DFT results

Q: What does r2SCAN+U+rVV10 give for TlPbFeBr5 (C2/c)?
A: The net moment is 0.00 μB/atom.

Task: estimate the r²SCAN result for Rh2Ni4Y (I4/mmm).
Answer: net moment 0.00 μB/atom

Q: What does r²SCAN give for europium(II) thiocyanate (C2/c)?
A: The net moment is 1.00 μB/atom.

Q: What does r²SCAN give for Ru4UB4 (I4_1/acd)?
A: The net moment is 0.00 μB/atom.

Task: estimate the r²SCAN result for ZrFe4Ir (F-43m).
Answer: net moment 1.77 μB/atom

Task: estimate the r²SCAN result for cerium thioborate (Pna2_1).
Answer: net moment 0.20 μB/atom

Task: estimate the r²SCAN result for Al3Fe4Ti2 (P-3m1).
Answer: net moment 0.11 μB/atom

Q: What does r2SCAN+U give for Cu3Cr4O12 (Im-3)?
A: The net moment is 0.00 μB/atom.

Q: What does r²SCAN give for SrRhPuO6 (P-31c)?
A: The net moment is 0.00 μB/atom.

Q: What does r²SCAN give for Cr23C6 (Fm-3m)?
A: The net moment is 0.06 μB/atom.

Task: estimate the r2SCAN+U result for VO(SO4) (P-1).
Answer: net moment 0.14 μB/atom

Q: What does r²SCAN give for Al2In5Ti4 (P2/m)?
A: The net moment is 0.00 μB/atom.

Q: What does r²SCAN give for Ra2AmB2O6 (C2/m)?
A: The net moment is 0.64 μB/atom.

Q: What does r2SCAN+U give for Mn3CaO6 (Cmc2_1)?
A: The net moment is 1.10 μB/atom.

Q: What does r2SCAN+rVV10 give for NpSbTe (P4/nmm)?
A: The net moment is 0.00 μB/atom.

Task: estimate the r²SCAN result for NpCaP2 (R-3m).
Answer: net moment 0.00 μB/atom

Task: estimate the r2SCAN+rVV10 result for U2Ag2BaS7 (I4/mmm).
Answer: net moment 0.00 μB/atom

Task: estimate the r²SCAN result for Fe2ScB2 (I4/mmm).
Answer: net moment 0.69 μB/atom

Experimentally, MnP (Pnma) has a saturation moment per atom of 0.6 μB.
Task: estimate the r²SCAN result for orthorhombic manganese phosphide.
Answer: net moment 0.00 μB/atom

Q: What does r2SCAN+U give for clinopyroxene MnSrGe2O6?
A: The net moment is 0.00 μB/atom.

Task: estimate the r²SCAN result for TaYbEu2O6 (C2/m).
Answer: net moment 1.30 μB/atom

Task: estimate the r²SCAN result for La5Ag4Sn (P4/mmm).
Answer: net moment 0.07 μB/atom

Q: What does r2SCAN+U give for KFeO2 (Pbca)?
A: The net moment is 0.00 μB/atom.

Q: What does r2SCAN+rVV10 give for C20H30MnN16O4S2 (P-1)?
A: The net moment is 0.07 μB/atom.

Task: estimate the r2SCAN+rVV10 result for OsOCl3 (P4_2/mnm).
Answer: net moment 0.00 μB/atom

Task: estimate the r2SCAN+rVV10 result for C6H10GdN3O11P2 (C2/c).
Answer: net moment 0.21 μB/atom

Q: What does r2SCAN+rVV10 give for NpMnNa2Te4 (P2/m)?
A: The net moment is 1.00 μB/atom.

Task: estimate the r²SCAN result for CuCo2Ge (I4/mmm).
Answer: net moment 0.00 μB/atom

Task: estimate the r²SCAN result for LaYCr2C3 (Cm).
Answer: net moment 0.00 μB/atom

Task: estimate the r2SCAN+rVV10 result for C4H12Cl4FeP (P6_3mc).
Answer: net moment 0.00 μB/atom

Task: estimate the r²SCAN result for Ra2GdPaO6 (Fm-3m).
Answer: net moment 0.70 μB/atom

Task: estimate the r2SCAN+rVV10 result for NpNaSeS (R3m).
Answer: net moment 0.00 μB/atom